HSE06-D3(BJ)//r2SCAN+rVV10 gives the reaction Ti* + 2 GaCl3(g) → [2 Ga in Ti's place, with 2 Cl adsorbed]* + TiCl4(g) at a top Ti atom (originally bonded to 5 O) on clean (101) surface of anatase TiO₂ (1.55 nm² surface cell) (remark: not checked against measurements) a reaction energy of the conversion of -1.16 eV.